Simulation summary

hydrogen interstitial (H_i) in a-In-Hf-Zn-O with In:Hf:Zn = 3:1:2, sample-averaged, EF = CBM, ½H2 reference by DFT-HSE06 (remark: a learned potential made the glass; the activation energy is too high, to judge by measurements on In-Ga-Zn oxides) -> E_f + Em (lowest formation energy, long-range migration barrier), q = +1 0.43 eV
H interstitial defect in a low-density amorphous InGaZnO4 network (5.53 g cm⁻³), 168-atom cell, configuration 5, Fermi energy at the conduction band edge, ½H2 reference by HSE06 (relaxed in HSE06) (remark: a learned potential made the glass; the activation energy is too high, to judge by measurements) -> E_f + Em (lowest formation energy, long-range migration barrier), q = +1 0.24 eV